Task: estimate the r2SCAN result for Sc2Zn3Sn (Fmmm).
Answer: mean Bader basin volume (Sc) 12.4 Å³, mean Bader basin volume (Zn) 19.2 Å³ and mean Bader basin volume (Sn) 28.5 Å³

Q: What does r2SCAN give for rhombohedral Ag6ZnIn (R-3, #148)?
A: The states at the Fermi level is 0.32 per eV per atom.

Task: estimate the r2SCAN result for tetragonal Hf2Ru5InB2 (P4/mbm, #127).
Answer: mean Bader basin volume (Hf) 12.6 Å³, mean Bader basin volume (Ru) 16.5 Å³, mean Bader basin volume (In) 14.9 Å³ and mean Bader basin volume (B) 7.7 Å³

Task: estimate the r2SCAN result for CuGaTeS (I212121).
Answer: shear modulus 31.3 GPa, Young's modulus 81.2 GPa, Poisson ratio 0.30, density 5.35 g/cm³, hydrostatic bulk modulus 66.4 GPa and universal anisotropy index 0.76

Task: estimate the r2SCAN+rVV10 result for rhombohedral Ba9As4S15 (R3m, #160).
Answer: band centre from the valence band top (filled shells, S 3p) -1.69 eV

Task: estimate the r2SCAN+rVV10 result for rhombohedral ordered SnTe0.5Se0.5 (R3m, #160).
Answer: nearest neighbours (Sn–Se) 2.84 Å and nearest neighbours (Sn–Te) 2.96 Å

Q: What does r2SCAN+rVV10 give for triclinic C14H14IN3O3S (P-1, #2)?
A: The quadrupole coupling size (I) is 3004 MHz and the highest NQR line (I) is 901 MHz.

Task: estimate the r2SCAN+U result for trigonal AgNiGaF6 (P-31c, #163).
Answer: effective density of valence states at 300 K 1.3e+21 per cm³, distance to the next valence band of its spin 0.00 eV and distance to the valence top of the other spin 0.03 eV